DFT results

PBEsol gives MoP2 [Cmc21] (-1.5% uniaxial strain along [100], other dimensions held) a density of states within about 0.2 eV of the Fermi level of 0.159 states/eV per atom, an energy relative to the unstrained cell of 3.357 meV/atom and a uniaxial stress, positive in tension of -5.117 GPa. r²SCAN predicts that LaSnN [P4/nmm] (on the lattice of LaSnO) has a density of states within about 0.2 eV of the Fermi level of 0.864 states/eV per atom, a Drude plasma energy (mean over directions) of 4.035 eV, a Drude plasma energy (in the basal plane) of 4.811 eV, a resistivity times mean free path, ρλ (mean over directions) of 14.02 10⁻¹⁶ Ω m² and a resistivity times mean free path, ρλ (in the basal plane) of 10.11 10⁻¹⁶ Ω m².